Relaxed structures from a DFT study of the gas-phase ligand exchange IrH2F4 + AlH3 → IrH3F3 + AlH2F

They can include metastable forms and fragments. Learned potentials proposed many of the starting structures.

A free molecule (4 F, 2 H and 1 Ir atoms, doublet), relaxed in ωB97X-D3(BJ):
7
pbc="F F F"
Ir -0.086 0.065 0.255
F 1.549 -0.489 1.026
F 0.483 1.848 0.37
F -0.868 -1.556 0.782
F -1.767 0.653 -0.378
H 0.587 0.351 -1.101
H 0.103 -0.872 -0.953

A free molecule (3 F, 3 H and 1 Ir atoms, quartet), relaxed in ωB97X-D3(BJ):
7
pbc="F F F"
Ir -0.151 0.068 -0.017
F -0.38 1.114 -1.604
F -0.649 1.257 1.398
F -1.584 -1.2 -0.084
H 1.354 0.55 0.094
H 0.624 -0.85 1.016
H 0.786 -0.939 -0.803

The products' complex (1 Al, 4 F, 5 H and 1 Ir atoms, doublet), relaxed in ωB97X-D3(BJ):
11
pbc="F F F"
Ir -0.784 -0.386 -0.999
F -0.794 -0.258 1.078
F -2.357 -1.458 -1.074
F 1.987 -0.612 1.403
F 0.718 0.964 -0.434
H -0.682 -0.838 -2.512
H 0.418 -1.315 -1.144
Al 0.798 0.538 1.315
H 1.036 2.087 1.888
H 0.425 1.048 2.939
H -0.765 0.23 -2.461

The reactants' complex (1 Al, 4 F, 5 H and 1 Ir atoms, doublet), relaxed in ωB97X-D3(BJ):
11
pbc="F F F"
Ir -0.922 -0.296 -0.969
F -0.079 -1.077 0.738
F 0.056 1.239 0.014
F -2.093 -1.7 -1.453
F -1.976 0.691 -2.192
H 0.128 0.142 -1.985
H 0.066 -1.325 -1.51
Al 0.979 0.324 1.285
H 2.437 -0.026 0.821
H 0.959 1.683 2.381
H 0.446 0.343 2.871
